formula; symmetry; case; functional; remark; result
Sr2HfTiO6; P4/mmm; -; PBEsol; -; average volume per atom 13 Å³/atom
Bi3SbS6; -; freestanding sheet; PBE; doubtful; ionization energy 6.2 eV